Simulation summary

- Y_i in amorphous Si4O5N2, for q = +3, averaged over cells with only the lowest-energy site of each counted: r2SCAN (remark: a learned potential made the glass) Bader charge of Y 2.31 e, net spin moment 0 μB
- isolated neutral La–W atom pair, lowest-energy electronic solution found, classical scattering integral over the repulsive part of the pair potential, W impact on La at rest, energy as E_lab: scalar-relativistic r2SCAN (remark: not checked against measurements) nuclear stopping cross section (at 232 eV) 624 eV Å², nuclear stopping cross section (at 697 eV) 1260 eV Å², nuclear stopping cross section (at 2323 eV) 2470 eV Å², nuclear stopping cross section (at 6970 eV) 4190 eV Å²
- cubic Co1 Si2 [Fm-3m, No. 225], fluorite-type structure, in uniaxial strain normal to (100), lateral lattice held: r2SCAN (remark: run without spin, though a magnetic state lies lower at the highest stress; past the first instability in r2SCAN) true tensile stress (at 27% tensile strain) 32.0 GPa, true tensile stress (at 30% tensile strain) 33.4 GPa, true tensile stress (at 33% tensile strain) 34.6 GPa, true tensile stress (at 36% tensile strain) 35.5 GPa, true tensile stress (at 39% tensile strain) 36.4 GPa, true tensile stress (at 42% tensile strain) 36.9 GPa
- InBr3(C2H4) → InBr3 + C2H4 (gas phase): PBE0-D3(BJ)//ωB97X-D3(BJ) (remark: not checked against measurements) bond dissociation energy at 0 K 0.53 eV
- elementary step SiH3CH3* + * → SiH2CH3* + H* on NiSi2(111) with Si termination: rev-vdW-DF2 Si-H distance in the transition state (breaking bond) 1.76 Å, magnitude of the transition state's imaginary frequency (rigid slab) 557 cm-1, net Bader charge on the adsorbate in the transition state -0.19 e, zero-point correction to the forward barrier -0.07 eV
- (101)-oriented alpha-cristobalite SiO2 with a silanol number of 4.9 OH/nm2 (all single silanols), reaction O-GaMe2* + O → O-GaMe(CH2)* + OH (hydrogen abstraction by a radical; following O-H* + GaMe3 → O-GaMe2* + CH4; the grafted Ga is bonded to one O and one OH of the surface), slab area 1.63 nm² per cell: r2SCAN+rVV10 (remark: not checked against measurements; no other adsorption site was searched) adsorption energy before reaction (negative if bound) -0.41 eV
- amorphous In-Ga-O with In:Ga = 1:5, Ga atom (with a share of the trapped electrons; neighbours O at 1.86, 1.88 and 1.91 Å; nearest metal Ga at 2.43 Å; 3.22 Å from the defect) at an O vacancy holding one H (charge -1; as H on metal; the missing O was bonded to 3 Ga; nearest metals Ga at 1.9 Å, Ga at 2.0 Å, Ga at 2.6 Å, Ga at 3.2 Å and Ga at 3.4 Å): LAK ΔSCF on r2SCAN geometries (remark: not checked against measurements; a learned potential made the glass; metals trap two of the electrons, and in HSE06 such forms are almost never as stable as charge +1; without the cell's charged background, about 0.2 eV higher per unit of positive charge) core-level Ga 2p binding-energy shift (relative to its element's mean in the defect-free film) -0.85 eV
- amorphous Si3N4 with 4.3 NH2 and 4.3 NH per nm², Hf atom (in C6H18HfN3; bonded to 3 N, and to 2 N of the surface) of the adsorbed product of the step N-H* + Hf(NMe2)4 → N-Hf(NMe2)3* + HNMe2, coverage 0.86 per nm²: HSE06 ΔSCF on r2SCAN+rVV10 geometries (remark: its lab check passed, but had no case like this; one small patch, and a learned potential made the glass; the surface is metastable, as it has a lower form; its calibration, in a metal, may not carry over; the product may have lower forms; less sure for a transition metal in a compound) core-level Hf 4f7/2 binding energy (from the vacuum level of the adsorbate-free surface, calibrated to one measured line) 19.76 eV
- gas-phase reaction Hf(NEtMe)(OMe)3 → Hf(OMe)3 + NEtMe: a collision-limit estimate on ωB97M-V//PBE0-D3(BJ) (remark: not checked against measurements) log10 of an upper bound on the high-pressure rate constant in s⁻¹ (200 °C) -20.3, log10 of an upper bound on the high-pressure rate constant in s⁻¹ (300 °C) -13.1, log10 of an upper bound on the high-pressure rate constant in s⁻¹ (400 °C) -8.0
- reaction Ru(C2H5)Cp(CO)2* → Ru(C2H5)Cp(CO)* + CO* on Ru(0001): harmonic transition-state theory on r2SCAN+rVV10//rev-vdW-DF2 (remark: the same calculation in rev-vdW-DF2 missed its lab check on barriers) log10 of the forward rate constant in s⁻¹ (200 °C) 12.1, log10 of the forward rate constant in s⁻¹ (300 °C) 12.3, log10 of the forward rate constant in s⁻¹ (400 °C) 12.5, log10 of the backward rate constant in s⁻¹ (300 °C, per site at unit coverages) 5.0, log10 of the reaction probability per collision from the gas (300 °C) 0.0
- gas-phase DEA channel AlH2(CF3) + e⁻ → AlH2 + CF3⁻: ωB97M-V//ωB97X-D3(BJ) (remark: not checked against measurements) thermochemical threshold energy at 0 K 1.68 eV
- cubic Al1 Ru1 [Pm-3m, No. 221], [1-10]-oriented step edge on the (110) face, unreconstructed single-layer step, vicinal (4 4 -1) surface, terrace width 11.9 Å, second most stable edge termination in PBEsol at mid-range chemical potentials, lowest-coordinated atom Ru (CN 7), deficit of 0.5 Al atoms per period relative to bulk and terraces: PBEsol (remark: the same calculation in r2SCAN+rVV10 missed its lab check) step formation energy per period (chemical potentials midway between the pure elements' limits) 1619 meV, step formation energy per length (chemical potentials midway between the pure elements' limits) 384.5 meV/Å, step formation energy per period (Ru-rich, at pure Ru's chemical potential) 1312 meV, step formation energy per period (Al-rich, at pure Al's chemical potential) 1926 meV
- low-density a-InGaZnO4 model with ρ = 4.75 g·cm⁻³, O atom (bonded to 1 In, 1 Ga and 1 Zn; 2.91 Å from the defect) at an O vacancy holding two H (charge +2; as one H on metal and a hydroxyl; the missing O was bonded to 2 In, 1 Ga and 1 Zn; nearest metals Ga at 1.9 Å, In at 2.2 Å, In at 2.6 Å, Zn at 2.6 Å and Zn at 3.5 Å): r2SCAN (remark: not checked against measurements; a learned potential made the glass; without the cell's charged background, about 0.2 eV higher per unit of positive charge; with the core hole its sign may differ) initial-state O 1s binding-energy shift (relative to its element's mean in the defect-free film) 0.45 eV, initial-state O 1s binding-energy shift (relative to the same atom without the defect) 0.20 eV
- ferroelectric LiNbO3 [R3c], Zr on Nb's site, in the growth that favours it most, with chemical potentials relative to the elements of -9.04 eV for Zr and -7.72 eV for Nb: r2SCAN with HSE06 band edges (remark: not checked against measurements) formation energy with Fermi level at valence band top (charge +3) -1.11 eV, formation energy with Fermi level at valence band top (charge +2) 0.06 eV, formation energy with Fermi level at valence band top (charge +1) 1.29 eV, formation energy with Fermi level at valence band top (charge -1) 3.26 eV, formation energy with Fermi level in mid gap 0.74 eV
- rutile TiO2 [P4_2/mnm, No. 136], Fe_Ti, charge +2, spin 2, about Cs symmetry, nucleus: Ti with 6 O at 1.86 to 2.08 Å, 2.98 Å from the atom with the most spin: DD-PBE0 on HSE06 geometries (remark: not checked against measurements) quadrupole coupling eQVzz/h of ⁴⁷Ti 16.4 MHz
- the aqueous equilibrium [Cu(NO3)(H2O)5]⁺ ⇌ [Cu(NO3)(OH)(H2O)3] + H2O + H⁺, ligand, in any protonation state: nitrate: ωB97M-V/SMD//B3LYP-D4 with 12 explicit outer waters (remark: this method missed its lab check; the method's mean absolute error on like measurements is 1.6 log units) pKa at 25 °C 5.9, standard Gibbs energy of reaction at 25 °C 33.6 kJ/mol
- one extra Co atom in 7% F fluorosilicate glass (SiOF), for q = 0, averaged over cells with only the lowest-energy site of each counted: PBEsol on r2SCAN geometries (remark: not checked against measurements; the glass is a bond-switching model) solution energy (against bulk Co) 4.49 eV, solution energy (against a free Co atom) -1.33 eV
- cubic diamond (C), Cu_C, charge +1, spin 1, about C3v symmetry, nucleus: C with 3 C at 1.50 Å and 1 Cu at 1.82 Å, 1.82 Å from the atom with the most spin: r2SCAN on HSE06 geometries (remark: in a test radical the isotropic part was over 25% off the all-electron value) isotropic ¹³C hyperfine coupling a -2.03 MHz, axial ¹³C hyperfine coupling b (A∥ = a + 2b) -1.27 MHz
- dissociation of aqueous [Ru(NH3)5(H2O)]²⁺ into [Ru(NH3)5(OH)]⁺ and H⁺: ωB97M-V/SMD//B3LYP-D4 with no outer waters and a literature proton hydration energy (remark: this method missed its lab check; the method's mean absolute error on like measurements is 4.1 log units) pKa at 25 °C 13.9, standard Gibbs energy of reaction at 25 °C 79.1 kJ/mol
- gaseous Al(iBu), name: isobutylaluminium: CCSD(T)//ωB97X-D3(BJ) vertical ionization energy 7.46 eV, adiabatic ionization energy 7.31 eV
- rhombohedral Ca1 Si2 [R-3m, No. 166], vacancy-mediated Ca self-diffusion jump, migration path of 3.87 Å, initial-to-final site vector (0, 1, 0) in crystal coordinates: LAK + a wind-force scattering model (remark: the same calculation in r2SCAN missed its lab check; the scattering model may not suit this case; may be far off, as the crystal has few carriers) electron-wind coefficient K, the wind's effective charge times the resistivity (negative if pushed along the electron flow) (current along the jump) 63 μΩ cm
- gaseous ReH4, name: rhenium tetrahydride: ωB97M-V//ωB97X-D3(BJ) (remark: not checked against measurements) vertical ionization energy 8.18 eV, adiabatic ionization energy 8.21 eV, vertical electron affinity 1.27 eV, adiabatic electron affinity 1.50 eV, anion vertical detachment energy 3.13 eV
- uncharged aqueous species [CaF(OH)(H2O)6], distorted square antiprismatic, singlet: ωB97M-V/SMD//B3LYP-D4 with no outer waters HOMO energy -10.058 eV, LUMO energy (may be a diffuse state) 0.486 eV, continuum solvation energy -180.3 kJ/mol, dipole moment 7.42 D
- ZrSi [Cmcm], Zr-Si divacancy: PBEsol + transition-state theory with r2SCAN vibrations (remark: the same calculation in r2SCAN missed its lab check on diffusion in compounds) log10 of the defect's own diffusion coefficient in cm²/s at 300 °C (along a) -18.0
- [AlF(OH)(H2O)4]⁺(aq), octahedral structure, 2S + 1 = 1: B3LYP-D4/C-PCM with no outer waters bond length from Al to F 1.742 Å, bond length from Al to hydroxide 1.776 Å, shortest bond length from Al to water 1.973 Å, longest bond length from Al to water 1.986 Å
- Ni(111)-mediated dissociation AlH(N(CH3)3)_ad → Al(N(CH3)3)_ad + H_ad: rev-vdW-DF2 (remark: this method missed its lab check) activation barrier from the adsorbed reactant 0.01 eV
- H-covered Si(001)-2×1, with one C atom just under the site, reaction Si3H8(g) + H* → SiH3* + Si2H6(g) (exchange with a surface group; the molecule's Si atom gives one of its own H atoms to the leaving group, and takes the surface's) at a surface Si atom, periodic surface cell, 2.36 nm²: r2SCAN+rVV10 (remark: the saddle covers only part of the step) Si-Si distance at the transition state (a bond that the reaction forms) 3.93 Å, Si-H distance at the transition state (a bond that the reaction forms, shorter of two) 2.01 Å, Si-H distance at the transition state (a bond that the reaction forms, longer of two) 3.01 Å, Si-Si distance at the transition state (a bond that the reaction breaks) 2.52 Å, Si-H distance at the transition state (a bond that the reaction breaks, shorter of two) 1.49 Å, Si-H distance at the transition state (a bond that the reaction breaks, longer of two) 1.51 Å
- unmodified gold (111), ordered monolayer of the thiol C2H6S (R-SH → RS* + ½ H2, R = ethyl), areal density 3.92 nm⁻², 2-molecule supercell: r2SCAN+rVV10 on rev-vdW-DF2 geometries (remark: not checked against measurements; without the metal adatoms that real thiolates bind; without the herringbone reconstruction) reaction energy per molecule (from the uncoated surface and the gas, negative if favourable) -0.73 eV
- a shorted capacitor of polar (Pca21) Hf0.5Zr0.5O2 (001) between W(110) electrodes, 8 cation planes thick, ordered alloy, bcc W strained to fit the film, abrupt single-domain model, polarization counted from cubic fluorite, with 1/2 O removed and 1/2 N added for each outermost cation at its top interface, polarized toward the top interface: r2SCAN+rVV10 (remark: not checked against measurements) out-of-plane polarization in the film's middle as a share of the bulk's 95 %
- 5-layer stack of WS2 in AbA BcB CbC BaB AbA stacking, stacking notation starts at the bottom, capitals mark anions: rev-vdW-DF2 (remark: not checked against measurements) lattice constant (fixed at the lone layer's) 3.170 Å, interlayer binding energy (per interface) 22.71 meV/Å², electrostatic potential step (vacuum above minus below) -122.4 mV, out-of-plane 2D polarization (positive upward) -1.084 pC/m
- IrCl adsorbed on Si-terminated IrSi(011) (axes b < a < c): optB88-vdW//rev-vdW-DF2 (remark: the same calculation in rev-vdW-DF2 missed its lab check) formation energy (against Ir(s), HCl(g) and H2(g)) -0.34 eV
- hexagonal N1 Ta1 [P-6m2, No. 187], C at a vacancy trap on the N sublattice, C coordinated by 6 Ta, vacancy formation energy included, C from CH4 releasing H2, removed N referenced to elemental N: PBEsol on rescaled r2SCAN geometries (remark: not checked against measurements) solution energy (without zero-point energy) 2.94 eV, solution energy (with zero-point energy from r2SCAN) 2.41 eV